optB88-vdW predicts that a neutral boron vacancy defect (Vac_B) in LaRh2PtB (P4/mmm, No. 123) (periodic cell with 30 atoms) has a DOS within ~0.4 eV of E_F of 0.549 states/eV per atom. Experiment gives Np (Pnma) a band gap of 0 eV (a metal, no gap). PBEsol gives neptunium (Pnma, No. 62) a computed band gap of 0.00 eV. HSE06 predicts that the (11-20) surface of Sc4Au2AgGa (R-3m) (9.5 Å film) (remark: doubtful: it includes the strain energy of another functional's geometry) has a surface energy γ of 1.22 J/m². PBEsol gives Ag3Cu7 (Pmmm, No. 47) a DOS within ~0.2 eV of E_F of 0.304 states/eV per atom.